DFT results

MACE-MPA-0 (machine-learned potential) run on B1 silver monochloride, point defect Cd(Ag), 1 of 16 replaced finished: energy of substitution = -0.91 eV
PBEsol run on N6Nb5Ta in Cm, monoclinic, point defect Sn(Nb) (site 1 of 5), 1 of 15 replaced finished: energy of substitution = 5.17 eV
PBEsol run on As2In4PSb in P3m1, trigonal, point defect Se(P), 1 of 4 replaced (remark: doubtful) finished: energy of substitution = -0.19 eV
LDA run on LiIO3 (lithium iodate) in P3, trigonal, point defect W(I), 1 of 6 replaced (remark: doubtful: it includes the strain energy of another functional's geometry) finished: energy of substitution = -5.29 eV
r²SCAN run on C6Ge5Si in P31m, trigonal, point defect N(C) (site 2 of 3), 1 of 18 replaced finished: energy of substitution = 0.91 eV
MACE-MPA-0 (machine-learned potential) run on rutile-type silicon(IV) oxide, point defect Sn(Si), 1 of 16 replaced finished: energy of substitution = 4.67 eV
r²SCAN run on ilmenite-type manganese metagermanate, point defect Sn(Ge), 1 of 8 replaced finished: energy of substitution = 0.40 eV
PET-OMAD-S (machine-learned potential) run on LiNa2O4Sb in P-6m2, hexagonal, point defect In(Li), 1 in every 4, with -1% equibiaxial strain parallel to (0001) in the ordered crystal's frame finished: energy of substitution = -0.84 eV
rev-vdW-DF2 run on Se6TiZr2 in C2/m, monoclinic, point defect La(Zr), 1 of 6 replaced finished: energy of substitution = 0.35 eV
PBE run on Al6AsP4Sb in Cm, monoclinic, point defect S(P) (site 2 of 4), 1 of 12 replaced (remark: doubtful: it includes the strain energy of another functional's geometry) finished: energy of substitution = 0.52 eV
PBEsol run on Co3S4 (cobalt(II,III) sulfide) in I4_1/amd, tetragonal, point defect Zn(Co) (4-fold site), 1 of 12 replaced (remark: doubtful: it includes the strain energy of another functional's geometry) finished: energy of substitution = 0.27 eV
optB88-vdW run on NbS6W2, point defect Bi(S) (next to 1 Nb and 2 W) in a sheet, 1 of 30 replaced (remark: doubtful: it includes the strain energy of another functional's geometry) finished: energy of substitution = 2.76 eV